Simulation summary

WMoS2Se2 (No. 8), Te dopant on a S site (next to 1 Mo and 2 W), on 1 of 12 sublattice sites / r2SCAN+D3(BJ) / lattice constant a: 13.00 Å / lattice constant b: 3.249 Å / lattice constant c: 5.628 Å / mean distance from the doped site to its 3 nearest neighbours: 2.694 Å / change in volume per atom: 2.580 %
TaNb4N5 (P-6m2), Bi substituting for Nb (site 1 of 2), 25% Bi / PBEsol / lattice constant a: 3.001 Å / lattice constant c: 15.06 Å / mean distance from the doped site to its 6 nearest neighbours: 2.697 Å / change in volume per atom: 10.37 %
TiPN3 (C2/c), Ge substituting for P, 1 in 8 / PBEsol (remark: doubtful: the cells may differ in a second way, such as a distortion that only some of them made, so their differences needn't come from the stated change) / lattice constant a: 9.364 Å / lattice constant b: 8.693 Å / lattice constant c: 4.995 Å / change in volume per atom: 1.720 %
Y3Sc5N8 (No. 35), C dopant on a N site (site 4 of 4), 6.25% C-doped / LDA / lattice constant a: 6.481 Å / lattice constant b: 9.230 Å / lattice constant c: 6.515 Å / mean distance from the doped site to its 6 nearest neighbours: 2.335 Å / change in volume per atom: 0.702 %
TiO2, (100) film, about 12 Å thick / PBEsol / lattice constant a: 3.739 Å / lattice constant b: 6.540 Å / mean distance to the nearest neighbour: 1.843 Å / height between the outermost atoms: 11.41 Å
RuGe (Pm-3m) / PBE / lattice constant a: 3.037 Å / density: 10.30 g/cm³ / mean distance to the nearest neighbour: 2.630 Å / mean distance from Ge to its 8 nearest neighbours: 2.630 Å
HgZn2Sn3P6 (No. 115) / PBE / lattice constant a: 4.085 Å / lattice constant c: 17.41 Å
HfSiO4 (Cmmm) / PBEsol / lattice constant a: 6.343 Å / lattice constant b: 6.516 Å / lattice constant c: 2.946 Å
InGa4N5 (I-4) / r2SCAN / lattice constant a: 7.268 Å / lattice constant c: 4.611 Å
GeSi3O8 (No. 71), Ag dopant on a Si site (site 2 of 2), on 1 of 9 sublattice sites / PBE / lattice constant a: 5.571 Å / lattice constant b: 6.115 Å / lattice constant c: 6.202 Å / mean distance from the doped site to its 6 nearest neighbours: 2.017 Å / change in volume per atom: 4.070 %
cobalt iodide (CoI2) (No. 164) / rev-vdW-DF2 / lattice constant a: 3.848 Å / lattice constant c: 6.247 Å / density: 6.483 g/cm³ / mean distance to the nearest neighbour: 2.652 Å / mean spacing of the layers: 6.247 Å; vs expt.: a = 3.97 Å (CdI2 type), density 5.6 g/cm³
Zn2SeTe (R3m), Sb substituting for Se, 1 in 7 / PBEsol / lattice constant a: 4.158 Å / lattice constant c: 20.41 Å / mean distance from the doped site to its 4 nearest neighbours: 2.568 Å / change in volume per atom: 1.242 %
wurtzite gallium(III) arsenide (No. 186), Fe dopant on a Ga site, 5.56% Fe-doped / PBEsol / lattice constant a: 3.975 Å / lattice constant c: 6.572 Å / mean distance from the doped site to its 4 nearest neighbours: 2.335 Å / change in volume per atom: -0.795 %
NbWS4 (No. 160) / PBE+D3(BJ) / lattice constant a: 3.227 Å / lattice constant c: 35.44 Å
Ga3AlAs4 (No. 6), Zn dopant on a Ga site (site 2 of 3), 16.7% Zn-doped / PBE / lattice constant a: 6.693 Å / lattice constant b: 4.038 Å / lattice constant c: 7.026 Å / mean distance from the doped site to its 4 nearest neighbours: 2.464 Å / change in volume per atom: -0.579 %
InGa2P3 (P3m1) / r2SCAN / lattice constant a: 3.958 Å / lattice constant c: 9.744 Å